Within vdW-DF, the neutral V_S defect (site 7 of 7) in ordered NbMoS3.5Se0.5 in P3m1, no. 156 (periodic cell with 36 atoms) is found to have a DOS within ~0.4 eV of EF of 0.384 states/eV per atom.
Within HSE06, the Ag_W defect in P2 W1 in C2/m, no. 12 (10% Ag-doped) is found to have a DOS within ~0.4 eV of EF of 0.227 states/eV per atom.
Within r2SCAN, Na replacing Co in TaCo2 in Fd-3m (1 out of 16) is found to have a DOS within ~0.4 eV of EF of 1.072 states/eV per atom, a spin polarisation near the Fermi level of -3.09 %, a total spin magnetic moment of the cell of 21.29 μ_B and a largest local magnetic moment (spin contribution) of 1.364 μ_B.
Cu4AuSn in C2 was studied in r2SCAN, where its DOS within ~0.4 eV of EF equals 0.270 states/eV per atom.
Within r2SCAN+SOC, a neutral Cu vacancy in Pd5CuSn2 in Pbam (32-atom cell) is found to have a DOS within ~0.4 eV of EF of 0.329 states/eV per atom.
Within HISS, the Ag_Ir defect (next to 12 Ir) in Ir7 Nb1 in Fm-3m, no. 225 (sublattice concentration 1/28) is found to have a DOS within ~0.4 eV of EF of 0.448 states/eV per atom.
Si substituting for Nb in NbO in Pm-3m (1 in 12) was studied in TM, where its DOS within ~0.4 eV of EF equals 0.362 states/eV per atom.
Within rev-vdW-DF2, the H_N defect (site 2 of 3) in Hf4 N3 in R3m, no. 160 (16.7% H-doped) (remark: doubtful: the average over energy may be far from the value at the Fermi level itself, and can even change the other way) is found to have a DOS within ~0.4 eV of EF of 0.447 states/eV per atom.
Within HSE06, Cd substituting for Zn (site 2 of 3) in Ba2Au3Zn4Sn in C222 (1 in 12) is found to have a DOS within ~0.4 eV of EF of 0.422 states/eV per atom.
Within PBEsol, the Hg_Al defect in Al1 Ti3 Zn1 in C2/c, no. 15 (sublattice concentration 1/6) is found to have a DOS within ~0.4 eV of EF of 0.949 states/eV per atom.
Within PBEsol, Cr1 Ti3 Zr2 in P63/mmc, no. 194 is found to have a DOS within ~0.4 eV of EF of 1.429 states/eV per atom and a maximum zone-centre vibrational frequency of the computational cell of 299.8 cm⁻¹.
The neutral V_Sn defect in Hf3C2Sn MAX phase (periodic cell with 36 atoms) was studied in HSE06, where its DOS within ~0.4 eV of EF equals 0.278 states/eV per atom.
Within PBEsol, Cr1 N3 U2 in Immm, no. 71 is found to have a DOS within ~0.4 eV of EF of 1.288 states/eV per atom, a spin polarisation near the Fermi level of 26.91 % and a largest local magnetic moment (spin contribution) of 0.755 μ_B.
Al4 Cu3 Ti7 in P4mm, no. 99 was studied in r2SCAN-L, where its DOS within ~0.4 eV of EF equals 0.956 states/eV per atom.
The neutral Mg_Zn defect in Au4 Mg1 Sc1 Zn2 in R-3m, no. 166 (periodic cell with 32 atoms) was studied in OFR2, where its DOS within ~0.4 eV of EF equals 0.350 states/eV per atom.
The Ni_Pt defect (site 3 of 5) in Cu5 Pt7 in C2, no. 5 (sublattice concentration 1/21) was studied in HSE06, where its DOS within ~0.4 eV of EF equals 0.587 states/eV per atom.
The W_Hf defect in ordered Hf0.2Ti0.8C in R-3m, no. 166 (sublattice concentration 1/4) was studied in vdW-DF3-opt1, where its DOS within ~0.4 eV of EF equals 0.192 states/eV per atom.
Within SG4, the Al_Si defect in Ag2 Au1 Se4 Si1 in I-42m, no. 121 (sublattice concentration 1/4) is found to have a DOS within ~0.4 eV of EF of 0.498 states/eV per atom.
Ag1 Cu2 Sn3 in R-3c, no. 167 was studied in PBEsol, where its DOS within ~0.4 eV of EF equals 0.349 states/eV per atom, its maximum zone-centre vibrational frequency of the computational cell equals 221.0 cm⁻¹ and its enthalpy of mixing ΔH_mix from the P63/mmc end members SnCu and SnAg equals 23.84 meV atom⁻¹.
Within HSE06, the neutral V_Sr defect in Ag2 Ga1 In1 Sr1 in Imm2, no. 44 (periodic cell with 25 atoms) is found to have a DOS within ~0.4 eV of EF of 0.373 states/eV per atom.
Within HSE06, the Au_Ta defect (12-fold site) in B2 Ta3 in P4/mbm, no. 127 (sublattice concentration 1/18) is found to have a DOS within ~0.4 eV of EF of 0.217 states/eV per atom.
Within r2SCAN, ordered Sc7Hf0.5Ti0.5 in Amm2, no. 38 is found to have a DOS within ~0.4 eV of EF of 1.551 states/eV per atom.
The Al_Fe defect in epsilon-Fe3Ge (sublattice concentration 1/18) was studied in HSE06 (remark: doubtful: the cells may differ in a second way, such as a distortion that only some of them made, so their differences needn't come from the stated change), where its DOS within ~0.4 eV of EF equals 0.286 states/eV per atom, its spin polarisation near the Fermi level equals -25.06 %, its total spin magnetic moment of the cell equals 49.16 μ_B and its largest local magnetic moment (spin contribution) equals 3.083 μ_B.
Within PBEsol, the neutral Vac_Ba defect (12-fold site) in Ba2 O5 V2 in P4/mmm, no. 123 (periodic cell with 36 atoms) is found to have a DOS within ~0.4 eV of EF of 0.583 states/eV per atom, a spin polarisation near the Fermi level of 36.92 %, a total spin magnetic moment of the cell of 10.36 μ_B and a largest local magnetic moment (spin contribution) of 0.985 μ_B.
Bi1 S7 Ta4 in R-3m, no. 166 (well-separated dopants) was studied in r2SCAN+D3(BJ), where its DOS within ~0.4 eV of EF equals 0.481 states/eV per atom.
Within HSE06, the Zn_Mg defect (4-fold site) in Cu1 Mg2 Sc1 in P4mm, no. 99 (12.5% Zn-doped) is found to have a DOS within ~0.4 eV of EF of 0.436 states/eV per atom.
C1 Ta1 in P-62m, no. 189 was studied in vdW-DF-C09, where its DOS within ~0.4 eV of EF equals 0.580 states/eV per atom.
A neutral Al-on-Y antisite in MgYScAl in F-43m (32-atom cell) was studied in HSE06, where its DOS within ~0.4 eV of EF equals 0.506 states/eV per atom.
The neutral C_N defect in C3 N1 Nb6 in R3, no. 146 (periodic cell with 40 atoms) was studied in vdW-DF-cx, where its DOS within ~0.4 eV of EF equals 0.449 states/eV per atom.
The neutral V_Ru defect in Ru1 Ti2 in Cmcm, no. 63 (periodic cell with 36 atoms) was studied in r2SCAN+D3(BJ)-ATM, where its DOS within ~0.4 eV of EF equals 0.789 states/eV per atom.
Al4 La1 Sc1 in F-43m, no. 216 was studied in BLYP, where its DOS within ~0.4 eV of EF equals 0.627 states/eV per atom.
The Pt_Ni defect (next to 4 Co and 4 Ni) in Co5 Ni5 Y2 in Pmmm, no. 47 (sublattice concentration 1/10) was studied in HSE06 (remark: doubtful: the cells may be in different spin or electronic states, so their differences needn't come from the stated change), where its DOS within ~0.4 eV of EF equals 0.322 states/eV per atom, its spin polarisation near the Fermi level equals -21.62 %, its total spin magnetic moment of the cell equals 21.95 μ_B and its largest local magnetic moment (spin contribution) equals 2.172 μ_B.